YAgIn5 (space group P4/mmm, No. 123); r2SCAN; average volume per atom 24.6 Å³ per atom
Hf4N (space group Pm-3m, No. 221), -1.5% axial strain in the [001] direction; HSE03; average volume per atom 18.2 Å³ per atom
NbWSSe3 (space group P3m1, No. 156); GFN1-xTB (tight binding) (remark: doubtful: it relaxed to a cell whose proportions differ from the given one's by over 8%); average volume per atom 17.8 Å³ per atom
TiZrSn2Bi2 (space group P4mm, No. 99); PET-MAD-S 1.6 (machine-learned potential); average volume per atom 24.0 Å³ per atom
CSbO3 (space group R-3m, No. 166); rVV10; average volume per atom 13.3 Å³ per atom
ordered AuBr0.5I0.5 (space group P-421m, No. 113); rVV10; average volume per atom 30.5 Å³ per atom
CdGaSbTe (space group R3m); PET-MAD-S 1.6 (machine-learned potential); average volume per atom 32.0 Å³ per atom
BaSrBi2O2S3 (space group Cm, No. 8); HSE06; average volume per atom 24.0 Å³ per atom